monoclinic ZnHgSe2 (Cm), pressurized to 2 GPa by GW (G0W0@HSE06) -> calculated smallest valence-to-conduction band gap at the same k-point 1.164 eV